Calculated properties

Calculations on antipolar orthorhombic ZrO<sub>2</sub> (Pbca) with 3.12% of the cations replaced by Gd and 1.56% of the anions by F (σ = 0, single SQS configuration, Zr<sub>31</sub>GdO<sub>63</sub>F) with PBEsol (remark: not checked against measurements) yield a shortest edge length of the pseudo-cubic unit cell of 5.034 Å, an intermediate pseudocubic lattice parameter of 5.087 Å and a longest pseudocubic lattice parameter of 5.257 Å.
With HSE06 ΔSCF on r2SCAN geometries, we obtain for an O atom (neighbours Ga at 1.93 Å (which has 4 O), Ga at 2.02 Å (4 O), Zn at 2.07 Å (5 O), In at 2.30 Å (5 O); 2.9 Å from the defect) at an O vacancy (charge +2; the missing O was bonded to 2 Ga and 1 Zn; nearest metals Zn at 2.2 Å, Ga at 2.3 Å, Ga at 2.6 Å, Zn at 3.3 Å and Zn at 3.5 Å) in amorphous In-Ga-Zn oxide (In:Ga:Zn = 1:2:1) (remark: not checked against measurements; a learned potential made the glass; without the cell's charged background, about 0.2 eV higher per unit of positive charge) an E<sub>B</sub>(O 1s) − ⟨E<sub>B</sub>(O 1s, defect-free film)⟩ of 0.71 eV.
With r2SCAN ΔSCF on HSE06 geometries, we obtain for an N atom (bonded to 2 Al at 1.88 to 1.90 Å and 2 Ga at 1.95 to 1.98 Å; 1.0 Å into the Al0.25Ga0.75N from the interface at the N face (000-1) of Al0.25Ga0.75N) in a stack of (0001) Al<sub>0.25</sub>Ga<sub>0.75</sub>N capped with Al<sub>2</sub>O<sub>3</sub> (remark: atoms' shifts narrowly missed their lab check; one small model of the interface; the glass has partly ordered) a N 1s core-electron binding energy shift (ΔCEBE), with the Al<sub>0.25</sub>Ga<sub>0.75</sub>N interior average set to zero of -0.10 eV.
Calculations on an isolated Na atom on suspended single-layer h-BN containing a V_B, strained 6% biaxially in tension (adsorption site, 71-atom periodic sheet) with HSE06+rVV10 on r2SCAN+rVV10 geometries yield a highest occupied level relative to vacuum on the atom side of -5.77 eV and a lowest unoccupied molecular orbital (LUMO) energy with respect to the vacuum on the atom's side of the sheet of -4.03 eV.
Calculations on interstitial C next to interstitial F in diamond cubic Si in Fd-3m (in its lowest form at each charge) with HSE06 yield a change in defect formation energy at -1.5% volumetric strain under hydrostatic deformation, charge state -1, Fermi level at the VBM of 127 meV, a change in defect formation energy at +1.5% volumetric strain under hydrostatic deformation, charge state -1, Fermi level at the VBM of -125 meV, a ΔE<sub>f</sub> at -2% biaxial strain in the (001) plane, lowest-energy defect orientation, q = -1, E<sub>F</sub> = E<sub>VBM</sub> of -240 meV, a ΔE<sub>f</sub> at +2% biaxial strain in the (001) plane, lowest-energy defect orientation, q = -1, E<sub>F</sub> = E<sub>VBM</sub> of -554 meV, a formation energy at -1% strain under [110] uniaxial stress relative to the unstrained crystal, charge state -1, energetically most favourable orientation, Fermi level at the valence band maximum of -146 meV and a formation energy at +1% strain under [110] uniaxial stress relative to the unstrained crystal, charge state -1, energetically most favourable orientation, Fermi level at the valence band maximum of -157 meV.
With rev-vdW-DF2//r2SCAN+rVV10, we obtain for ZrCl4 adsorbed on β-Si3N4(0001) with 6.0 NH2 and 6.0 NH per nm² (coverage 0.67 per nm², intact) (remark: not checked against measurements) a ΔE<sub>ads</sub> (negative means binding) of -1.12 eV.
Calculations on bis(ethylcyclopentadienyl)ruthenium adsorbed on a full inhibitor layer of bis(dimethylamino)dimethylsilane (bound by SiMe2(NMe2)2 → SiC4H12N* + C2H6N*; 1.3 per nm²), less one molecule per cell, on clean (110) surface of tungsten (1.48 nm² of surface per supercell) with r2SCAN+rVV10 (remark: not checked against measurements) yield a molecular E<sub>ads</sub>, negative for exothermic adsorption of -3.27 eV.
Calculations on an O atom (bonded to 2 In and 2 Zn; to 3 In and 1 Zn without the defect; 1.59 Å from the defect) at an O vacancy holding one H (charge +1; as H on metal; the missing O was bonded to 3 In and 1 Zn; nearest metals Zn at 1.6 Å, In at 2.1 Å, In at 2.6 Å, Zn at 3.0 Å and In at 3.0 Å) in non-crystalline In–Ga–Zn oxide with [In]:[Ga]:[Zn] = 5:1:3 with r2SCAN (remark: not checked against measurements; a learned potential made the glass; without the cell's charged background, about 0.2 eV higher per unit of positive charge; with the core hole its sign may differ) yield an initial-state chemical shift of the O 1s binding energy from its mean in the defect-free film of -0.25 eV and an initial-state ΔBE(O 1s) vs. the same atom without the defect of 0.05 eV.
Calculations on the first activated complex formed as HF splits the boron–nitrogen bond of B(OH)<sub>2</sub>-NHSiH<sub>3</sub> (a cluster mimicking SiBN) in aqueous solution (3 further explicit waters, etchant at 1 mol/L, associative path; at this point: B-F forms and H transfer) with ωB97M-V/SMD//B3LYP-D4 yield a Wiberg bond order (WBO) of the boron–nitrogen bond to the leaving group of 0.94, an IAO charge on the central B atom of 0.86 e, a net atomic charge of the leaving N from IAO population analysis of -1.04 e and a Wiberg bond order (WBO) of the forming boron–fluorine bond of 0.32.
Calculations on oxygen-deficient ferroelectric o-phase Hf<sub>0.5</sub>Zr<sub>0.5</sub>O<sub>2</sub> (Pca2_1), uncompensated, O-site vacancy fraction 6.25% (at zero stress, single quasirandom Hf<sub>16</sub>Zr<sub>16</sub>O<sub>60</sub> supercell without domain walls, tensor axes: 1 long axis, 3 along P (P = 0 in fluorite)) with r2SCAN (remark: not checked against measurements) yield a piezoelectric coefficient e<sub>33</sub> of -1.98 C/m2, a piezoelectric coefficient e<sub>31</sub> of -1.45 C/m2, a piezoelectric coefficient e<sub>32</sub> of -1.51 C/m2, a piezoelectric coefficient e<sub>15</sub> of -0.23 C/m2 and a piezoelectric coefficient e<sub>24</sub> of 0.67 C/m2.
With HSE06 (relaxed in HSE06), we obtain for amorphous indium zinc oxide (1:1 In:Zn) with one O replaced by Cl (remark: a learned potential made the glass; not checked against measurements; some sites trap no further electrons; some of its traps are shallow in r2SCAN, and may ionise in a larger cell) a site-to-site variation (standard deviation) of the +1/-1 defect level of 0.32 eV.
Calculations on the gas-phase reaction Ni(CH<sub>2</sub>CHCH<sub>2</sub>)<sub>2</sub> + N<sub>2</sub>H<sub>4</sub> → Ni(CH<sub>2</sub>CHCH<sub>2</sub>)(NH<sub>2</sub>NH) + CH<sub>3</sub>CHCH<sub>2</sub> with r2SCAN-D4//ωB97X-D3(BJ) (remark: the same calculation in ωB97M-V missed its lab check on transition metals' reaction enthalpies) yield a molar reaction enthalpy Δ<sub>r</sub>H at T = 298 K of 12.4 kJ/mol.
With HSE06, we obtain for V<sub>O</sub> in HfZrO<sub>4</sub> in Pc (at an O site coordinated by 2 Hf and 2 Zr (mean distance 2.19 Å), magnetic moment 1 μB in charge state +1 and 0 μB in charge state 0, metastable configuration in charge state +1) a ΔQ (+1/0) of 2.80 amu^½ Å and a maximum ionic displacement between the +1 and 0 charge states of 0.11 Å.
With binary-encounter-Bethe (BEB) theory on Hartree-Fock orbitals with an ωB97M-V threshold, we obtain for gaseous CuCl(SMe2) (name: chloro(dimethyl sulfide)copper) (remark: not checked against measurements; its ionization threshold is unsure; Hartree-Fock's electronic state may differ from DFT's) a total electron-impact ionization cross section at 70 eV of 14.6 Å², a total electron-impact ionization cross section at 100 eV of 14.6 Å², a total electron-impact ionization cross section at 200 eV of 12.2 Å², a total electron-impact ionization cross section at 500 eV of 7.62 Å² and a total electron-impact ionization cross section at 1000 eV of 4.77 Å².
With r2SCAN with HSE06 band edges, we obtain for Ti on Hf's site in monoclinic HfO2 in P21/c (with the pure elements as reservoirs) (remark: not checked against measurements) a formation energy (E<sub>F</sub> = E<sub>g</sub>/2) of 1.85 eV and a defect charge state q (E<sub>F</sub> at midgap) of 0.00 e.
With r2SCAN, we obtain for a Ga atom (bonded to 5 O; to 4 O without the defect; 2.49 Å from the defect) at interstitial H (charge -1; as a hydroxyl; nearest metals Ga at 2.2 Å, Zn at 2.2 Å, Ga at 2.5 Å, Zn at 2.6 Å and In at 3.1 Å) in non-crystalline In–Ga–Zn oxide with [In]:[Ga]:[Zn] = 4:2:3 (remark: such values missed their lab check; a learned potential made the glass; metals trap two of the electrons, and in HSE06 such forms are almost never as stable as charge +1; includes a lasting rearrangement of the glass) a ⁷¹Ga quadrupolar coupling constant C_Q of -7.7 MHz and an asymmetry parameter of the nuclear quadrupole interaction of 0.82.
With scalar-relativistic ωB97M-V, we obtain for the magnesium–rubidium neutral-atom pair in isolation (zero of energy at infinitely separated atoms, lowest electronic state obtained) (remark: not checked against measurements) a pair interaction energy at an interatomic distance of 0.2 Å of 8467.7 eV, a pair interaction energy at an interatomic distance of 0.25 Å of 5300.4 eV, a pair interaction energy at an interatomic distance of 0.3 Å of 3463.8 eV, a pair interaction energy at an interatomic distance of 0.35 Å of 2361.6 eV, a pair interaction energy at an interatomic distance of 0.4 Å of 1679.0 eV and a pair interaction energy at an interatomic distance of 0.45 Å of 1238.5 eV.
Calculations on the palladium–tungsten neutral-atom pair in isolation (minimum-energy electronic state among those found) with scalar-relativistic r2SCAN yield an energy of the next electron configuration found above the lowest at 1.6 Å separation of 0.14 eV, an energy of the next electron configuration found above the lowest at 1.8 Å separation of 0.56 eV, an energy of the next electron configuration found above the lowest at 2 Å separation of 0.22 eV and an energy of the next electron configuration found above the lowest at 2.2 Å separation of 0.03 eV.
Calculations on an adatom of Si on free-standing monolayer h-BN with r2SCAN+rVV10 with spin–orbit coupling (remark: such values missed their lab check) yield a (+/2+) double donor level above the valence band of -1.63 eV, a CTL (+2/+1) w.r.t. vacuum of -7.67 eV, a (0/+) donor level above the valence band of 0.73 eV, a CTL (+1/0) w.r.t. vacuum of -5.31 eV, a (−/0) acceptor level above the valence band of 4.22 eV and a CTL (0/-1) w.r.t. vacuum of -1.82 eV.
With B3LYP-D4/C-PCM, we obtain for the intermediate in the aqueous cleavage of the Si-H bond of SiH(SiH3)2-H (a cluster model of silicon) by water (helped by NH3) (3 further explicit waters, etchant at 1 mol/L, associative path; at this point: adduct) a silicon–hydrogen separation along the bond to the leaving group of 1.498 Å, a Si-O bond length (entering group) of 1.939 Å and an angle subtended at the central atom by the added group and the leaving group of 88 deg.
Calculations on the reaction Ni(CH3NC(CH3)NCH2)* → Ni* + CH3NC(CH3)NCH2* on Ni-terminated δ-Ni2Si(100) (axes b < a < c) with harmonic transition-state theory on r2SCAN+rVV10//rev-vdW-DF2 (remark: the same calculation in rev-vdW-DF2 missed its lab check on barriers) yield a base-10 logarithm of the forward reaction rate constant in s⁻¹ at 200 °C of 8.6, a base-10 logarithm of the forward reaction rate constant in s⁻¹ at 300 °C of 9.3, a base-10 logarithm of the forward reaction rate constant in s⁻¹ at 400 °C of 9.9 and a log10 of the backward rate constant in site⁻¹ s⁻¹ at 300 °C and unit coverages of 9.7.
Calculations on B<sub>Ge</sub>-P<sub>Si</sub> in zinc blende SiGe in F-43m (ordered alloy, ground-state structure in each charge state) with HSE06 (remark: not checked against measurements) yield a relaxation volume ΔV<sub>rel</sub> of the 0 charge state of -24.1 Å^3, a slope of the defect formation energy versus biaxial strain in the (001) plane (tensile positive) for charge state 0 of 166 meV/% and a dE_f/dε (uniaxial stress ∥ [110], tensile ε > 0, q = 0) of 80 meV/%.
Calculations on the gas-phase reaction e + IrCl → Ir⁺ + Cl + 2e with B2GP-PLYP-D3(BJ)//ωB97X-D3(BJ) (remark: not checked against measurements; a ground state's spin is unsure) yield a 0 K thermochemical threshold energy of 12.27 eV.
Calculations on the band of the bend of OH bonded to two Sr (mixed with the skeletal bend at OH bonded to two Sr and Ti; 5 modes per cell) on hydroxylated tetragonal SrTiO3(001), SrO-ended, with 3.3 OH that bridge two Sr and 3.3 lattice OH per nm² (computational cell 1.2 nm² in area) with r2SCAN+rVV10 (remark: such values missed their lab check in r2SCAN+rVV10; the real surface's full reconstruction is left out) yield a min. harmonic freq. in the band of 452 1/cm and a highest harmonic normal-mode frequency within the band of 482 1/cm.
Calculations on the decomposition of chemisorbed or physisorbed AlBrCl3 to surface-bound AlCl3 and Br on Al/Sc-terminated Al3Sc(111) with optB88-vdW//rev-vdW-DF2 (remark: this method puts whole depositions too far uphill) yield a reaction energy relative to isolated adsorbed species, without coadsorbate interactions of -0.61 eV.
Calculations on Zr<sub>Zn</sub> in ZnInGaO<sub>4</sub> in R3m with DD-RSH-CAM yield a closest zirconium–oxygen distance, charge state +2 of 1.97 Å and a Zr dopant offset from the lattice site at q = +2 of 0.05 Å.
With PBEsol, we obtain for wurtzite Zn<sub>0.67</sub>Mg<sub>0.33</sub>O doped with Zr (4.17% of cation sites), charge-compensated by cation vacancies (4.17% of cation sites) (σ = 0, single SQS configuration, Zn<sub>28</sub>Mg<sub>16</sub>Zr<sub>2</sub>O<sub>48</sub>) (remark: not checked against measurements) a static dielectric constant in the c-plane, strain-clamped of 7.93 and an ε<sub>33</sub>^S (static) of 12.04.
With transition-state theory on optB88-vdW//r2SCAN+rVV10, we obtain for the reaction Ru(tmm)(CO)3 → Ru(tmm)(CO)2* + CO* (Ru(tmm)(CO)3 = tricarbonyl(trimethylenemethane)ruthenium) at a full inhibitor layer of 1,3-dimethylimidazol-2-ylidene (bound by IMe → C5H7N2* + ½ H2; 3.4 per nm²), less one molecule per cell, on clean (111) surface of copper (A = 1.48 nm², P = 10 Pa) (remark: not checked against measurements; the inhibitors move aside, over an unknown barrier; the product can fall back, so it assumes a further step that takes 1 s; with estimated vibrations) a log₁₀ of the net reaction rate per surface site (s⁻¹) at 150 °C, side reactions ignored of -15.3, a log₁₀ of the net reaction rate per surface site (s⁻¹) at 250 °C, side reactions ignored of -14.9 and a log₁₀ of the net reaction rate per surface site (s⁻¹) at 350 °C, side reactions ignored of -14.6.
Calculations on the reaction Ge-H* + AlMe3 → Ge-AlMe2* + CH4 (ligand exchange on a hydrogen-ended surface) on H-covered Ge(100)-(2×1) at 1 ML (one H per dimer atom) (slab model with a 1.28 nm² lateral cell) with ωB97M-V//r2SCAN+rVV10 (remark: not checked against measurements) yield an activation energy with respect to the adsorbed reactant of 1.13 eV, a TS energy vs. separated reactants of 0.50 eV, an E<sub>b</sub>,rev referenced to the adsorbed products of 1.65 eV and an overall barrier height, largest energy difference between any state and a later, higher one, counting desorption of 1.13 eV.
Calculations on AlFI2 adsorbed on Al/Ir-terminated IrAl(110) with detailed balance with unit sticking on rev-vdW-DF2 (remark: this method missed its lab check on binding energies; some starts fell apart, so it may be short-lived) yield a log₁₀ of the desorption rate coefficient in s⁻¹ at 200 °C of -15.7, a log₁₀ of the desorption rate coefficient in s⁻¹ at 300 °C of -10.0 and a log₁₀ of the desorption rate coefficient in s⁻¹ at 400 °C of -6.0.
Calculations on an O atom (neighbours Zn at 1.92 Å (which has 4 O), Zn at 2.01 Å (3 O), Zn at 2.07 Å (4 O), Zn at 2.13 Å (4 O); 2.49 Å from the defect) at an O vacancy (charge 0; the missing O was bonded to 1 In and 3 Zn; nearest metals In at 1.6 Å, Zn at 1.8 Å, Zn at 2.3 Å, Zn at 2.4 Å and Ga at 3.6 Å) in amorphous In-Ga-Zn oxide (In:Ga:Zn = 1:1:2) with LAK ΔSCF on r2SCAN geometries (remark: not checked against measurements; a learned potential made the glass) yield an E<sub>B</sub>(O 1s) − ⟨E<sub>B</sub>(O 1s, defect-free film)⟩ of 0.47 eV.
Calculations on Os on Zr's site in monoclinic ZrO2 in P21/c (net spin 3 μB at charge +1 and 2 μB at charge 0) with r2SCAN (remark: the host also self-traps holes; such values missed their lab check) yield an emission linewidth at 0 K for hole capture by the 0 charge state of 0.50 eV.